Calculated properties

At the r²SCAN+rVV10 level, the reaction 1/2 Br2(g) → Br(surface) on Cu(110) slab, initially bare, with Br surface coverage of 16.7 atoms per square nanometre (0.72 nm^2 surface supercell) (remark: this method missed its lab check; a rebuilt layer, which a real surface needn't reach) shows a mean reaction energy between zero coverage and this coverage of -1.48 eV and an average ΔE of reaction over the coverage range from 11.2 per nm² to the present coverage of -0.92 eV.

At the rev-vdW-DF2 level, the band of the Si-O stretch of OH bonded to Si (mixed with the motion of the slab's own bonds; 2 modes per cell) at the reacting site after the step O-H* + HfBr4 → O-HfBr3* + HBr on α-cristobalite SiO2(101) with a single-silanol density of 4.9 nm⁻² (supercell cross-section 1.6 nm²) (remark: the product may have lower forms) shows a mean length of the bonds involved in the stretch of 1.640 Å.

At the B2GP-PLYP-D3(BJ)//ωB97X-D3(BJ) level, gaseous ZnEt2(PMe3) (name: diethyl(trimethylphosphine)zinc) (remark: not checked against measurements) shows an ionisation energy (vertical) of 7.62 eV and an adiabatic ionization energy of 6.65 eV.

According to r²SCAN+rVV10, wurtzite ZnO with Al on 8.33% of the cation sites and compensating vacancies on 4.17% of the cation sites (stress-free, one quasi-random Zn42Al4O48 cell) (remark: not checked against measurements) has a lattice parameter a of 3.215 Å and a c of 5.150 Å.

According to scalar-relativistic PBE0, an isolated pair of neutral P and Br atoms (lowest electronic state found, relative to the separate atoms) (remark: not checked against measurements) has an energy relative to the separated atoms at R = 0.5 Å of 1067.6 eV, an energy relative to the separated atoms at R = 0.6 Å of 597.8 eV, an energy relative to the separated atoms at R = 0.7 Å of 353.8 eV, an energy relative to the separated atoms at R = 0.8 Å of 224.0 eV, an energy relative to the separated atoms at R = 0.9 Å of 148.2 eV and an energy relative to the separated atoms at R = 1 Å of 99.53 eV.

At the hybrid DFT (HSE06) level, interstitial H near the Si(110)/SiO2 interface (0.0 Å into the Si from interface 2, bonded to 1 O at charge +1, bonded to 1 Si at charge -1, Fermi level at the VBM of Si, against H2 molecules) (remark: one site in one model; its depth differs with its charge; not checked against measurements) shows a formation energy for a defect charge of +1 of 0.37 eV.

According to G0W0@r²SCAN + r²SCAN relaxation energies, the Ga_Ta defect in B-Ta2O5 (C2/c) (remark: the host's gap is unsure; the carriers probably lie mostly on the host's atoms; not converged with the cell's size; not checked against measurements) has an acceptor ionization energy (0/−) of 1.18 eV.

At the r²SCAN+rVV10 level, a surface O atom (bonded to Ga, and to Ti of the adsorbate; 0.5 Å below the adsorbate-free surface's top heavy atom) beside the adsorbed product of the step O-H* + TiCl4 → O-TiCl3* + HCl on amorphous InGaZnO4 with 6.9 OH groups/nm² (surface concentration Γ = 0.86 nm⁻²) (remark: one small patch, and a learned potential made the glass; the surface is metastable, as it has a lower form; the product may have lower forms) shows a bond length d(O-Ga) of 1.87 Å and a length of the O-Ti bond to the adsorbed species of 1.72 Å.